DFT results

HfO2 on GaN(0001), model's 18 O atoms bonded to four Hf in the amorphous HfO2 in a stack
functional: PBEsol on HSE06 geometries
remark: atoms' shifts narrowly missed their lab check; one small model of the interface
avg. initial-state O 1s CLS vs. mean BE in the a-HfO$_2$ interior: 0.18 eV
lowest initial-state shift ΔE$_B$ of the O 1s level relative to its mean in the interior of the amorphous HfO$_2$: -0.46 eV
highest initial-state O 1s binding energy shift with respect to the average inside the a-HfO$_2$: 0.65 eV

reaction of [Zn(H$_2$O)$_6$]²⁺ with C$_2$H$_2$N$_3$⁻ in water to give [Zn(C$_2$H$_2$N$_3$)(H$_2$O)$_5$]⁺ and H$_2$O, ligand, in any protonation state: 1,2,4-triazole
functional: ωB97M-V/SMD//B3LYP-D4 with 12 explicit outer waters plus a DLPNO-CCSD(T) correction found without them
remark: the same calculation in ωB97M-V/SMD missed its lab check; the method's mean absolute error on like measurements is 2.3 log units
log10 K$_{assoc}$ at T = 25 °C: 4.9

homolytic cleavage of the Ge–O bond in gaseous GeO
functional: ωB97M-V//ωB97X-D3(BJ)
remark: not checked against measurements; an atom's spin-orbit lowering may be too small
bond dissociation energy at 0 K: 6.62 eV

amorphous SiO2 with 4.1 OH per nm², reaction O-H* + MoCl5 → O-MoCl4* + HCl at a full inhibitor layer of pinacolborane (bound by HBpin + H* → BC6H12O2* + H2; 2.8 per nm²), less one molecule per cell,, 1.45 nm² cell, gas at 10 Pa
functional: transition-state theory on r2SCAN+rVV10
remark: not checked against measurements; one patch of a glass that a learned potential made; the slab has a lower form; with estimated vibrations
activation energy for reaction out of the adsorbed state from the Arrhenius equation at 400 °C: 0.91 eV
log10 of the pre-exponential factor for the reaction from the adsorbed state in s⁻¹ at 400 °C: 12.1
log10 k$_{fwd}$ (k$_{fwd}$ in s⁻¹, adsorbed reactant) at 400 °C: 5.3
log10 of the backward rate constant (s⁻¹) at 400 °C: 8.8
Arrhenius activation energy for product desorption into the gas phase at 400 °C: 0.32 eV
log10 of the product desorption prefactor in s⁻¹ (400 °C): 14.3

atomic N adsorbed on Ru(0001) precovered with 3.9 CN per nm², 1.02 nm² cell
functional: rev-vdW-DF2
q$_{ads}$ (Bader): -0.81 e
work function change upon adsorption, ΔΦ: 0.09 eV
upper end of the adsorbate's harmonic vibrational spectrum: 578 cm-1

amorphous InGaZnO_x (In/Ga/Zn molar ratio 2/2/1), O atom (bonded to 2 In and 1 Ga; 2.95 Å from the defect) at interstitial H (charge -1; as H on metal; nearest metals Ga at 1.7 Å, Zn at 1.7 Å, In at 3.0 Å, Ga at 3.0 Å and In at 3.2 Å)
functional: DFT (r2SCAN)
remark: not checked against measurements; a learned potential made the glass; usually not the lowest form at this charge; includes a lasting rearrangement of the glass; without the cell's charged background, about 0.2 eV higher per unit of positive charge; with the core hole its sign may differ
initial-state ΔBE(O 1s) vs. the O mean in the defect-free film: -0.16 eV
initial-state contribution to the O 1s binding energy shift, referenced to the same atom with no defect present: -0.28 eV

aluminum- and silicon-doped Pca2_1 Hf$_{0.5}$Zr$_{0.5}$O$_2$ with the two dopants on 6.25% and 3.12% of the cation sites respectively and 1.56% of the O sites vacant for charge compensation, stress-free, one quasi-random Zr15Hf14Al2SiO63 cell, uniform polarization reversal with the polar and spacer layers swapping roles
functional: r2SCAN+rVV10
remark: the polar phase is strongly distorted
mean anion displacement relative to the cations: 0.350 Å
effective charge of an anion over its travel: -1.96 e

chromium-doped HfO$_2$, monoclinic P21/c polymorph, 12.5% cation-site substitution, 3.12% of O sites vacant as compensation, stress-free, one quasi-random Hf28Cr4O62 cell
functional: DFT-PBEsol
remark: not checked against measurements; the gap is narrow, which makes responses unsure
mean optical dielectric constant: 5.19

dissociation of surface-bound cyclo[C(CCH$_3$)CHCHCHCH] into cyclo[C(CCH$_3$)CCHCHCH]* and H* on CoSi$_2$(111) terminated by Si
functional: harmonic transition-state theory on r2SCAN+rVV10//rev-vdW-DF2
remark: the same calculation in rev-vdW-DF2 missed its lab check on barriers
log10(k$_f$/s⁻¹) at 200 °C: 9.1
log10(k$_f$/s⁻¹) at 300 °C: 9.9
log10(k$_f$/s⁻¹) at 400 °C: 10.4
log10 of the site-normalized backward rate constant in s⁻¹ at unit coverages, 300 °C: 8.7

LaPdCd [P$\bar{6}$2m], r2SCAN structure
functional: LAK + Boltzmann transport with a constant mean free path
remark: not checked against measurements
transverse orbital magnetoresistance Δρ/ρ at Bλ = 100 T nm (averaged over three axes): 3.1 %
transverse orbital magnetoresistance Δρ/ρ at Bλ = 1000 T nm (averaged over three axes): 69 %
orbital LMR at B × MFP = 100 T nm (mean of three axes): 1.5 %
orbital LMR at B × MFP = 1000 T nm (mean of three axes): 28 %

Al(CH$_3$)$_3$ adsorbed on Al-terminated RuAl(100) precovered with 22.3 Ru per nm², 1.07 nm² cell
functional: r2SCAN+rVV10//rev-vdW-DF2
remark: the same calculation in rev-vdW-DF2 missed its lab check on clean surfaces; the program warned about an electronic state; an adsorbed state may be short-lived; it may split as it lands; the layer is metastable
E$_{ad}$ (negative = bound): -3.90 eV
change in adsorption energy relative to the clean surface (positive = weaker binding): -2.19 eV

near-interface oxygen vacancy in a-Al$_2$O$_3$/a-In$_3$GaZn$_2$O$_8$, 5.4 Å into the amorphous In3GaZn2O8 from interface 1, at a site bonded to 3 In + 1 Zn
functional: DFT (r2SCAN)
remark: one site in one model; a nearby site is lower; a lower state of another sort isn't counted; not converged with the cell's size; a charge may be bound only by the small cell; a lower structure may be missing; the same calculation in HSE06 missed its lab check
effective correlation energy U_eff at charge state +1: 0.03 eV

Zr$_3$O [P6$_3$22], r2SCAN structure
functional: r2SCAN with spin–orbit coupling + Boltzmann transport with a constant mean free path
remark: the same calculation in r2SCAN missed its lab check; so anisotropic that a polycrystal's value can lie far from the mean
apparent carrier conc. n$_{Hall}$ at 295 K (from magnitude of avg. R$_H$): 3.09 ×10²² cm⁻³
μ$_{Hall}$/ℓ (T = 295 K, MFP ℓ in nm): 0.952 cm2/V·s

bixbyite In2O3 [Ia-3], Er on In's site, C2-symmetric In site, neutral
functional: DFT-PBEsol
erbium–oxygen distance for the 2 closest oxygen neighbors: 2.18 Å
Er–O stretching force constant for the 2 nearest O neighbors: 5.7 eV/Å²
erbium–oxygen separation for the 3rd to 4th closest neighbouring oxygen atoms: 2.22 Å
Er–O stretching force constant for the 3rd to 4th nearest O atoms: 5.0 eV/Å²
Er–O distance (5th to 6th nearest O atoms): 2.28 Å
radial spring constant between erbium and the 5th to 6th closest oxygen atoms: 3.4 eV/Å²

dissociation of rearranged GaHF$_2$⁺ into GaHF and F⁺ in the gas phase
functional: ωB97M-V//ωB97X-D3(BJ)
remark: not checked against measurements
D(0 K): 12.76 eV

bare amorphous InGaZnO4, surface Ga atom (bonded to 3 O, and to N of the adsorbate; 1.1 Å below the adsorbate-free surface's top heavy atom) beside reacted SiH3(NiPr2) (split into C6H16NSi (on Ga and O) and H (on Zn)), coverage 0.86 per nm²
functional: r2SCAN ΔSCF on r2SCAN+rVV10 geometries
remark: its lab check passed, but had no case like this; one small patch, and a learned potential made the glass; other products may be lower
Ga 2p3/2 CLS relative to the substrate component: 0.99 eV
Ga 2p3/2 core-level shift excluding final-state screening, relative to the same line of the substrate: 0.89 eV
final-state term of ΔE$_B$(Ga 2p3/2) relative to the substrate peak: 0.10 eV

a regular Si-N bond near the interface of nitrided SiO2 on 4H-SiC(11-20), 0.8 Å into the 4H-SiC from interface 1, total charge 0, reaction: among the atoms of Si-N + HF, a step that breaks F-H and forms Si-F and N-H
functional: RPBE
remark: one path at one site in one model; a more direct path may be much lower; not checked against measurements
E$_a$ (forward): 1.63 eV
barrier height for the reverse reaction: 0.96 eV

C$_3$H$_5$N$_2$⁺(aq), singlet, protonated at ring N ×2; ligand, in any protonation state: pyrazole
functional: B3LYP-D4/C-PCM with no outer waters
N–H bond length for the most positively charged H: 1.022 Å
ZPE: 220.8 kJ mol⁻¹

amorphous InGaZnO_x (In/Ga/Zn molar ratio 1/3/6), Zn atom (bonded to 4 O; 3.99 Å from the defect) at an O vacancy holding one H (charge -1; as H on metal; the missing O was bonded to 1 In, 2 Ga and 1 Zn; nearest metals Ga at 1.7 Å, Ga at 1.7 Å, Zn at 1.9 Å, In at 2.6 Å and Ga at 3.2 Å)
functional: DFT (r2SCAN)
remark: not checked against measurements; a learned potential made the glass; metals trap two of the electrons, and in HSE06 such forms are almost never as stable as charge +1; without the cell's charged background, about 0.2 eV higher per unit of positive charge; with the core hole its sign may differ
initial-state ΔBE(Zn 1s) vs. the Zn mean in the defect-free film: -0.30 eV
initial-state contribution to the Zn 1s binding energy shift, referenced to the same atom with no defect present: 0.01 eV

bare TiN(100), inhibitor layer of HCOOH (bound by HCOOH → CHO2* + ½ H2), 1.78 nm² cell, 0.6 molecules per nm²
functional: r2SCAN+rVV10
remark: its electronic state is in doubt
projected vdW area of the molecules per unit surface area, overlaps counted once: 0.08
largest opening diameter: 13.8 Å
mean thickness of the molecular layer, from the surface to each molecule's top atom: 3.7 Å

gas-phase dissociation ZnH(vinyl) → Zn(vinyl) + H
functional: B2GP-PLYP-D3(BJ)//ωB97X-D3(BJ)
remark: not checked against measurements
bond dissociation energy at 0 K: 3.32 eV

gas-phase dissociative electron attachment e⁻ + HfCp2F2 → HfCpF2⁻ + Cp
functional: r2SCAN-D4//ωB97X-D3(BJ)
remark: not checked against measurements
thermochemical threshold at 0 K: 3.41 eV

aqueous-phase scission of the silicon–germanium bond in Si(GeH$_3$)$_2$F-GeH$_3$ (a molecular model for SiGe) by the F⁻ ion, 3 further explicit waters, etchant at 1 mol/L, an alternative to the lowest path found, associative path
functional: LC-ωPBE-D3(BJ)/SMD//B3LYP-D4
remark: this method missed its lab check; rough, as a constrained structure stands in for a saddle; ωB97M-V's barriers for Ge and SiGe are far above those from measured etch rates
Gibbs energy of activation at 25 °C taken as the largest increase from the reactants or any preceding minimum: 77.2 kJ mol⁻¹

amorphous In-Ga-Zn oxide (In:Ga:Zn = 2:1:1), Zn atom (bonded to 4 O at 1.90 to 2.08 Å), defect-free, quenched sample 3
functional: r2SCAN with semicore states
remark: such values missed their lab check; a learned potential made the glass
zinc-67 quadrupolar coupling C_Q: -25.9 MHz